Simulation summary

Task: estimate the DFT-r2SCAN result for Mg5SeS4 [R-3m].
Answer: ε_∞ (r2SCAN) 5.08

Task: estimate the r2SCAN+rVV10 result for BiNaF6 [R-3].
Answer: modulus of rigidity 11 GPa and elastic modulus (E) 29 GPa

Task: estimate the DFT-r2SCAN result for AgKSe [P4/nmm].
Answer: bulk modulus K 31 GPa

Task: estimate the DFT-r2SCAN result for TeO2 [Pna21].
Answer: magnetic moment 0.00 Bohr magnetons per atom

Q: What does DFT-HSE06 give for LiCsTeO4 [I-4]?
A: The theoretical direct gap E_g^dir is 5.00 eV, the theoretical band gap with SOC is 4.98 eV, the mass per unit volume is 3.79 g/cm3 and the E_hull (compound itself excluded from the hull) is 25 meV atom⁻¹.

Task: estimate the DFT-HSE06 result for Cs6PI3 [R-3c].
Answer: theoretical bandgap 0.79 eV

Task: estimate the r2SCAN+U result for MoVCr2O8 [Cm].
Answer: V/N 10.3 Å³/atom

Task: estimate the r2SCAN+U result for CoNaKO3 [C2/c].
Answer: site magnetic moment (max.) 2.15 μB, magnetic polarization J 0.00 T and energy of the lowest non-ferromagnetic order relative to the ferromagnetic state -19 meV per magnetic atom

Q: What does r2SCAN linear response, mean field give for hexagonal NiSe [P63/mmc]?
A: The Néel temperature in the mean-field approximation (linear response) is 726 K.

Q: What does r2SCAN+rVV10 give for CrMnS2Cl [Pnma]?
A: The theoretical bandgap is 0.52 eV.

Task: estimate the DFT-r2SCAN result for OsRuNa2O6 [P21/c].
Answer: site magnetic moment (max.) 1.16 μB and magnetic polarization J 0.00 T

In the lab, MnYO3 (hexagonal, P63cm) shows a density of 5.14 g/cm³ (single crystal).
Task: estimate the r2SCAN+U result for perovskite MnYO3.
Answer: mass per unit volume 5.60 g/cm3

Task: estimate the an independent-particle absorption spectrum (r2SCAN+U, shifted to HSE06's gap) result for VFe3O6 [R3] (gap: HSE06, wavelength: 589, thickness: 500).
Answer: theoretical optical absorption edge minus bandgap 0.07 eV, spread in the absorption edge across light polarizations 0.00 eV, absorption coefficient at 589 nm 0.00 per μm, theoretical maximum solar cell efficiency for a film 500 nm thick 19.2 %, refractive index at 589 nm 2.97 and birefringence (λ = 589 nm) 0.106

Task: estimate the r2SCAN+U result for double perovskite TaCrCa2O6.
Answer: site magnetic moment (max.) 2.40 μB, magnetic polarization J 0.00 T and energy of the lowest non-ferromagnetic order relative to the ferromagnetic state -9 meV per magnetic atom

Task: estimate the DFT-r2SCAN result for AlMnNa2H6 [Fm-3m].
Answer: mass per unit volume 2.22 g/cm3, E_hull (compound itself excluded from the hull) 127 meV atom⁻¹, cohesion energy 2.39 eV per atom and electronic density of states at the Fermi level N(E_F) 0.24 per eV per atom

Q: What does DFT-PBE give for Hf2Lu2SiS3 [P63/mmc] (no spin)?
A: The V/N is 19.3 Å³/atom.

Q: What does DFT-PBE give for Pt2DySi [Pnma]?
A: The V/N is 17.7 Å³/atom.

Task: estimate the r2SCAN+rVV10 result for Ni5PbGeBi [I4mm].
Answer: mass per unit volume 10.03 g/cm3, E_hull (compound itself excluded from the hull) 75 meV atom⁻¹, cohesion energy 4.34 eV per atom and electronic density of states at the Fermi level N(E_F) 0.56 per eV per atom

Q: What does DFT-PBE give for CaIBr [I4/m]?
A: The magnetic moment is 0.00 Bohr magnetons per atom.

Task: estimate the DFT-r2SCAN result for PtKSi3 [I4mm].
Answer: Fermi-level density of states projected onto silicon p orbitals 0.260 per eV per atom of any kind

Task: estimate the r2SCAN0 result for MgCaCs2F6 [P63/mmc].
Answer: theoretical direct gap E_g^dir 10.55 eV, mass per unit volume 4.37 g/cm3 and E_hull (compound itself excluded from the hull) 1 meV atom⁻¹

Task: estimate the DFT-r2SCAN result for SiN [Cmc21].
Answer: enthalpy of formation -0.98 eV per atom

Task: estimate the HSEsol result for RbCdAs [P63/mmc].
Answer: theoretical direct gap E_g^dir 0.42 eV, mass per unit volume 4.82 g/cm3 and E_hull (compound itself excluded from the hull) 31 meV atom⁻¹

Q: What does DFT-r2SCAN give for SnPtCe [P-62m]?
A: The enthalpy of formation is -1.12 eV per atom.